At the DD-PBE0 on HSE06 geometries level, the point defect F(C) in cubic diamond (C) (charge 0, spin 3/2, about C3v symmetry, nucleus: C with 4 C at 1.53 to 1.55 Å, 2.32 Å from the atom with the most spin, mean of 6 alike) (remark: a state with opposed spins is lower; not HSE06's ground state) shows an isotropic ¹³C hyperfine coupling a of 12.8 MHz, an axial ¹³C hyperfine coupling b (A∥ = a + 2b) of 1.49 MHz and a net spin on the atom (in its Voronoi cell) of 0.036 electrons.
According to PBEsol on HSE06 geometries, V(C)-V(Si) in 3C-SiC (3C polytype, charge 0, spin 1, about C3v symmetry, nucleus: C with 4 Si at 1.88 to 1.91 Å, 2.98 Å from the atom with the most spin, mean of 6 alike) has an isotropic ¹³C hyperfine coupling a of 5.48 MHz, an axial ¹³C hyperfine coupling b (A∥ = a + 2b) of 1.75 MHz and a net spin on the atom (in its Voronoi cell) of 0.032 electrons.
At the DD-PBE0 on HSE06 geometries level, the point defect C(i) in α-quartz SiO2 (#154) (charge +1, spin 1/2, about C1 symmetry, nucleus: C with 1 O at 1.17 Å and 2 Si at 1.97 to 2.00 Å, part of the defect, 1.17 Å from the atom with the most spin) (remark: a lower, rearranged state exists) shows an isotropic ¹³C hyperfine coupling a of -76.3 MHz, an axial ¹³C hyperfine coupling b (A∥ = a + 2b) of 26.5 MHz and a net spin on the atom (in its Voronoi cell) of 0.203 electrons.
At the PBEsol on HSE06 geometries level, C(i)-O(i) in Si (charge +1, spin 1/2, about Cs symmetry, nucleus: C with 3 Si at 1.79 to 1.82 Å, part of the defect and with the most spin) (remark: sensitive to the k-mesh; rough, as it's sensitive to the k-mesh) shows an isotropic ¹³C hyperfine coupling a of 15.4 MHz and an axial ¹³C hyperfine coupling b (A∥ = a + 2b) of 18.6 MHz.